When MoRh2Cu (space group I4/mmm) is calculated with DFT-PBEsol, the formation energy is -0.13 eV/atom.

When Cs2NbSeCl5 (space group I4mm, No. 107) is calculated with DFT-PBEsol, the formation energy is -1.62 eV/atom.

When ordered Cd0.8Hg0.2Se0.2Te0.8 (space group Cm, No. 8) is calculated with PET-MAD-S 1.6 (machine-learned potential), the formation energy is -0.53 eV/atom.

When Ti6Ni7 (space group R-3m) is calculated with r2SCAN+rVV10, the formation energy is -0.37 eV/atom.